{"compound": "C", "space_group": "Fd-3m", "system": "O on C's site next to S on C's site, charge +1, spin 1/2, about Cs symmetry, nucleus: C with 4 C at 1.54 to 1.55 Å, 2.51 Å from the atom with the most spin, mean of 2 alike", "method": "DFT-HSE06", "principal ¹³C hyperfine value (smallest in size) [MHz]": 13.2, "principal ¹³C hyperfine value (middle in size) [MHz]": 13.7, "principal ¹³C hyperfine value (largest in size) [MHz]": 17.9, "core-polarization part of the isotropic ¹³C hyperfine coupling [MHz]": -0.85}